{"compound": "H diffusion along the Σ11 (113)[1-10] symmetric tilt grain boundary in fcc Rh", "method": "RPBE", "remark": "the same calculation in r2SCAN missed its lab check", "migration activation energy Em of the H interstitial along [1-10] [eV]": 0.27, "migration activation energy Em of the H interstitial along [33-2] [eV]": 0.39}